Computed values

Calculations on the point defect Pb_Cr in Cr (elemental chromium) (Im-3m, No. 229) (1 in every 32 substituted) with MVS yield a density of states within about 0.4 eV of the Fermi level of 0.725 states/eV per atom.

With vdW-DF3-opt1, we obtain for the point defect Cd_In in B2 Ga1 In1 Nb4 (P-6m2, No. 187) (1 in every 4 substituted) a density of states within about 0.4 eV of the Fermi level of 0.376 states/eV per atom.

With DFT (r2SCAN), we obtain for the point defect Vac_Ta[0] in C5 Ta1 Ti3 W1 (R3m, No. 160) (40-atom cell, chemical potentials of the pure elements) (remark: doubtful: the cell's symmetry or starting geometry may have kept it from a lower structure) a formation energy of 6.41 eV.

Calculations on the (100) surface of Y4BiTe3 (I4/mmm) (6.1 Å film) with DFT-PBEsol yield a work function of 3.53 eV.

Calculations on the point defect Vac_Pd[0] (12-fold site) in Ge2 La2 Pd5 (P4/mmm, No. 123) (supercell of 36 atoms) with TASK yield a density of states within about 0.4 eV of the Fermi level of 0.407 states/eV per atom.

With DFT (r2SCAN), we obtain for Fe2Nb2O7 (C2/m) a theoretical band gap of 0.49 eV.

With DFT (r2SCAN), we obtain for a (110) slab of Mg2 Se1 Te1 (I-42d, No. 122) (thickness t = 8.8 Å) an ionization potential of 6.16 eV.

Calculations on Ge11 O16 Pb1 (C222, No. 21) with DFT (r2SCAN) yield a mean distance from Ge to its 3 nearest neighbours of 1.961 Å.

With DFT (LDA), we obtain for the point defect Ge_Si[0] (site 3 of 5) in Ge4 Si5 Sn3 (Pm, No. 6) (24-atom cell, chemical potentials of the pure elements) (remark: doubtful: it includes the strain energy of another functional's geometry) a formation energy of -0.11 eV.

With DFT (r2SCAN), we obtain for Mg8 Nb1 O18 Ta3 (P3, No. 143) a volume of 10.7 Å³/atom.

With TM, we obtain for Cd2 Hg6 S1 Se3 Te4 (Pm, No. 6) (remark: doubtful: it includes the strain energy of another functional's geometry) an energy of mixing from Hg3CdSe2Te2 and Hg3CdS2Te2 in the R3m structure of -2.743 meV/atom.

With DFT (r2SCAN), we obtain for a (100) slab of Cd2 Mg1 S5 Zn2 (Imm2, No. 44) (thickness t = 7.9 Å) an ionization potential of 6.20 eV.